DFT results

CuAuSn, film, in (001) orientation,, film thickness ca. 13 Å, Miller indices {001} in the underlying tetragonal lattice, Sb substitution at the outermost Sn positions by PBEsol => mean nearest-neighbour distance 2.692 Å, thickness d from the bottommost to the topmost atom 10.63 Å, distance from a substituent to the closest unsubstituted atom of the slab 2.909 Å
La3In4I (I4/mcm) by WC => electronic density of states near the Fermi level (within about 0.4 eV) 0.503 states/eV per atom
Si (R3̄m), neutral native silicon interstitial, 32-atom supercell at +1% equibiaxial strain parallel to (111), pure elements as reservoirs by EDIP (force field) => ΔEf 3.8 eV
InAs, (110) film, about 9 Å thick by PBEsol => EA 4.1 eV